DFT-r2SCAN predicts that a Si-for-Zr substitution complexed with a C-for-O substitution in monoclinic zirconium(IV) oxide (No. 14) (in its lowest form at each charge) (remark: not checked against measurements) has a lowest principal value of the elastic dipole (positive if it expands the crystal) (charge -2, Fermi level at the valence band top) of 0.9 eV, a middle principal value of the elastic dipole (positive if it expands the crystal) (charge -2, Fermi level at the valence band top) of 13.0 eV and a highest principal value of the elastic dipole (positive if it expands the crystal) (charge -2, Fermi level at the valence band top) of 16.4 eV.
transition-state theory with Eckart tunneling on ωB97M-V//ωB97X-D3(BJ) gives the gas-phase reaction HfCp2Cl2 + cyclo[CH2SiH2CH2SiH2] → Hf(CH2SiH2CH2SiH2Cl)Cp2Cl (second reactant: a molecular model of a carbosilane ring of two Si; surface modeled: a low-k organosilicate) (remark: not checked against measurements; another of the model's groups binds in the highest saddle, which may lie too low) a log10 of the rate constant in cm³ molecule⁻¹ s⁻¹ (100 °C, high-pressure limit) of -35.3, a log10 of the rate constant in cm³ molecule⁻¹ s⁻¹ (200 °C, high-pressure limit) of -31.3, a log10 of the rate constant in cm³ molecule⁻¹ s⁻¹ (300 °C, high-pressure limit) of -28.6 and a log10 of the rate constant in cm³ molecule⁻¹ s⁻¹ (400 °C, high-pressure limit) of -26.8.
rev-vdW-DF2 gives the elementary step CH3N* + * → CH2N* + H* on Pt(111) (remark: not checked against measurements) a reaction energy (each species adsorbed separately) of 0.22 eV.
HSE06 ΔSCF on HSE06+D3(BJ) geometries predicts that an O atom (bonded to 3 Hf at 2.07 to 2.23 Å; 0.0 Å from the defect's centre; 1.6 Å into the amorphous HfO2 from the interface) at an O dangling bond (backed by three Hf) (charge -1; 1.6 Å into the amorphous HfO2 from the interface) in a stack of 1L WS2 covered by amorphous HfO2 (remark: atoms' shifts narrowly missed their lab check; one small model of the interface) has a core-level O 1s binding-energy shift (relative to the mean line inside the amorphous HfO2 without the defect) of -1.24 eV.
DFT-r2SCAN gives Ni migration by the interstitial mechanism in TaN (P-62m) (remark: not checked against measurements) a migration barrier (along [001]) of 1.90 eV and a migration barrier (in all three dimensions) of 3.01 eV.
HSE06 on r²SCAN geometries gives a Ga atom (bonded to 5 O; 3.74 Å from the defect) at interstitial H (charge -1; as H on metal; nearest metals Zn at 1.8 Å, In at 1.9 Å, Ga at 2.9 Å, Zn at 2.9 Å and In at 3.1 Å) in amorphous 1:4:1 indium-gallium-zinc oxide (remark: such values missed their lab check; a learned potential made the glass; usually not the lowest form at this charge) a quadrupole coupling C_Q of ⁷¹Ga of -12.3 MHz.
DFT-r2SCAN gives an O atom (bonded to 3 Ga; 2.51 Å from the defect) at an O vacancy (charge 0; the missing O was bonded to 3 Ga; nearest metals Ga at 1.4 Å, Ga at 1.5 Å, Ga at 2.8 Å, Ga at 3.2 Å and Ga at 3.3 Å) in glassy Ga2O3 (remark: such values missed their lab check; a learned potential made the glass) a quadrupole coupling C_Q of ¹⁷O of 5.62 MHz and a field-gradient asymmetry η of 0.48.
r²SCAN+rVV10 predicts that the band of the O-H stretch of OH bonded to Ga (2 modes per cell) at the reacting site after the step O-H* + MoO2Cl2 → O-MoO2Cl* + HCl on OH/H-terminated GaAs(110) (one OH on each surface Ga, one H on each surface As) (1.4 nm² cell) (remark: the product may have lower forms) has a harmonic wavenumber (intensity-weighted mean) of 3783 cm-1, an anharmonic wavenumber (Morse estimate) of 3597 cm-1 and a harmonic wavenumber with D in place of H of 2754 cm-1.
RPBE ΔSCF on r²SCAN+rVV10 geometries predicts that a C atom (bonded to H and 2 C; one of 4 alike) of intact adsorbed ZrCp(NMe2)3 on clean CoSi2(111) with the surface stacking sequence Si/Co/Si (coverage 0.91 per nm²) (remark: not checked against measurements; partly dissociated, with a bond stretched by over 18%; the hole is probably overscreened in this small cell; a charge-transfer final state, so the main line may lie higher) has a core-level C 1s binding-energy shift (relative to C bonded to H, 2 C and Zr in gaseous ZrCp(NMe2)3, after adding the adsorbate-free surface's work function) of -0.81 eV.
r²SCAN+rVV10 predicts that the band of the bend of OH bonded to La and Si (mixed with the Si-O stretch of OH bonded to La and Si; the 3rd highest in wavenumber of 3 such; one mode per cell) at the reacting site before the step La-O-H* + Hf(NMe2)4 → La-O-Hf(NMe2)3* + HNMe2 (earlier: LaCp3 binds at O-H and loses Cp as CpH, then H2O replaces the grafted group's Cp with OH, releasing CpH (twice)) on hydroxylated (101) face of α-cristobalite SiO2 with 4.9 OH nm⁻² present as single silanols (1.6 nm² cell) (remark: such values missed their lab check in r2SCAN+rVV10; other bonds also changed, which the equation doesn't show) has a harmonic wavenumber of 936 cm-1.
RPBE//rev-vdW-DF2 gives Cu(hfac) adsorbed on Al/Cu-terminated θ-CuAl2(101) (hfac: hexafluoroacetylacetonate) (remark: the same calculation in rev-vdW-DF2 missed its lab check) a formation energy (against Cu(s), H2O(g), CH4(g), HF(g) and H2(g)) of 10.62 eV.
LAK on r²SCAN geometries gives an O atom (bonded to 2 In and 1 Ga; 3.52 Å from the defect) at an O vacancy (charge +2; the missing O was bonded to 2 Ga and 1 Zn; nearest metals Ga at 1.8 Å, Zn at 1.9 Å, Ga at 2.7 Å, Ga at 2.7 Å and Ga at 3.4 Å) in amorphous In-Ga-Zn oxide (In:Ga:Zn = 2:1:1) (remark: such values missed their lab check; a learned potential made the glass) a quadrupole coupling C_Q of ¹⁷O of -3.81 MHz.
rev-vdW-DF2 predicts that the reaction Ir(EtCp)(cod)* → Ir(cyclo[C(CHCH3)CHCHCHCH])(cod)* + H* on Ir(211) precovered with 7.7 O per nm² (1.82 nm² cell, cod: 1,5-cyclooctadiene) (remark: this method missed its lab check on clean surfaces' barriers; any barrier to entering the layer is left out) has an energy of the transition state relative to the gas-phase reactant of -1.05 eV.
DFT-r2SCAN predicts that a Ga atom (bonded to 5 O; 2.73 Å from the defect) at interstitial H (charge -1; as a hydroxyl; nearest metals Ga at 2.3 Å, Ga at 2.7 Å, Ga at 2.7 Å, Ga at 2.7 Å and In at 2.8 Å) in amorphous indium-gallium oxide (1:5 In:Ga) (remark: not checked against measurements; a learned potential made the glass; metals trap two of the electrons, and in HSE06 such forms are almost never as stable as charge +1; includes a lasting rearrangement of the glass; without the cell's charged background, about 0.2 eV higher per unit of positive charge; with the core hole its sign may differ) has an initial-state Ga 1s binding-energy shift (relative to its element's mean in the defect-free film) of 0.04 eV and an initial-state Ga 1s binding-energy shift (relative to the same atom without the defect) of 0.07 eV.
HISS gives a vacancy of Cu in Cu2O (Pn-3m) (net spin 1 μB at charge 0 and 0 μB at charge -1, in a metastable form at charge 0) (remark: such barriers missed their lab check, and real ones can be far lower) a Marcus capture barrier (hole capture at charge -1) of 0.33 eV.
ωB97M-V/SMD//B3LYP-D4 with no outer waters gives the [Ru(C3H4N2)2(OH)(H2O)3]2+ cation in aqueous media (octahedral, doublet, ligand bound by 2 ring N, protonated at ring N ×2; ligand, in any protonation state: pyrazole) a lowest Wiberg bond order from Ru to the ligand's ring N of 0.47, a highest Wiberg bond order from Ru to the ligand's ring N of 0.52, a Wiberg bond order from Ru to hydroxide of 0.76, a lowest Wiberg bond order from Ru to water of 0.26 and a highest Wiberg bond order from Ru to water of 0.29.
DFT-HSE06 predicts that an Au-for-In substitution in indium monophosphide (InP) (charge +1, spin 3/2, about Td symmetry, nucleus: P with 4 In at 2.56 Å, 10.54 Å from the atom with the most spin, mean of 12 alike) (remark: the ground state is unsure; the isotropic part lacks core polarization) has a principal ³¹P hyperfine value (smallest in size) of 0.95 MHz, a principal ³¹P hyperfine value (middle in size) of 1.34 MHz and a principal ³¹P hyperfine value (largest in size) of 3.85 MHz.
DFT-r2SCAN predicts that substitutional Si at the Σ5(210)[001] symmetric tilt grain boundary in fcc Cu (one Si atom per 0.14 nm² of boundary, pulled along its normal at 0 K with the lateral lattice held, 30-site bicrystal 3.6 Å across at its narrowest with boundaries 12 Å apart) has a mean lateral stress (at the highest normal stress, tension positive) of 10.6 GPa and a shear stress on the boundary plane (at the highest normal stress) of 0.0 GPa.
DD-RSH-CAM + a hydrogenic model with r²SCAN's band mass gives Sr on As's site in As2Se3 (C2/m) (on the 4i site with 3 Se neighbours at a mean 2.47 Å) (remark: this method missed its lab check) a transition level above valence band (0/-1) of 0.00 eV and a transition level below conduction band (0/-1) of 0.94 eV.
DFT-HSE06 predicts that interstitial H near the interfaces of HfO2 on an interfacial SiO2 layer on Si(001) (0.5 Å into the amorphous SiO2 from interface 4, the lower (001) face of Si against SiO2, bonded to 1 O at charge +1, bonded to 1 Si at charge -1) (remark: one site in one model; one charge is only metastable; its rebonding leaves an atom further out short of a bond; its depth differs with its charge; this method missed its lab check; includes rebonding) has a vertical level above valence band of Si (charge 0 to -1) of 1.06 eV, a relaxation energy after the vertical transition (charge 0 to -1) of 1.30 eV and a mass-weighted displacement ΔQ between the charge states (0/-1) of 12.2 amu^½ Å.
rev-vdW-DF2 predicts that Sb in place of one Ti atom 0.2 Å below the TiN(100) surface (Sb relaxes off the site) has a height of Sb above the clean surface's top atoms of 0.83 Å, a displacement of Sb from the lattice site of 1.00 Å, a distance from Sb to the nearest N of 2.28 Å, a Bader charge of Sb of 1.39 e and a largest displacement of a host atom of 0.08 Å.
DFT-r2SCAN gives Sc on Ga's site next to interstitial N in wurtzite GaN (P63mc) (charge +1, Cs symmetry, atom: the defect's N, with 1 N, 1 Ga and 1 Sc as neighbours) a single-atom (Einstein) wavenumber (stiffest axis, with all other atoms held) of 1145 cm-1, a single-atom (Einstein) wavenumber (middle axis, with all other atoms held) of 568 cm-1 and a single-atom (Einstein) wavenumber (softest axis, with all other atoms held) of 204 cm-1.
r²SCAN ΔSCF on r²SCAN+rVV10 geometries gives a Si atom (bonded to 4 C) of intact adsorbed SiMe4 on bare monoclinic HfO2(001) (coverage 0.95 per nm²) (remark: not checked against measurements; the surface is metastable, as it has a lower form) a core-level Si 2p3/2 binding-energy shift (relative to Si bonded to 4 C in gaseous SiMe4) of 0.03 eV, an initial-state part of the Si 2p3/2 shift (relative to Si bonded to 4 C in gaseous SiMe4) of 1.04 eV and a final-state (screening) part of the Si 2p3/2 shift (relative to Si bonded to 4 C in gaseous SiMe4) of -1.01 eV.
DD-RSH-CAM predicts that an Al-for-Mg substitution in ZnMgO2 (No. 26) (an ordered alloy) has a distance from the Al atom to its nearest neighbour, O (charge +1) of 1.78 Å and a displacement of the Al atom from the lattice site (charge +1) of 0.02 Å.